First-principles data

A random substitutional alloy of CuIn0.1Al0.9Te2 (#122) was studied in r2SCAN+rVV10, where its heat of formation equals -0.39 eV per atom.
AgZn3InS5 (#1) was studied in r2SCAN meta-GGA, where its heat of formation equals -0.81 eV per atom.
Hf6C5N (C2/m) was studied in r2SCAN meta-GGA, where its heat of formation equals -1.27 eV per atom.
A random alloy of BP0.476As0.524O4 (I-4) was studied in r2SCAN meta-GGA, where its heat of formation equals -2.13 eV per atom.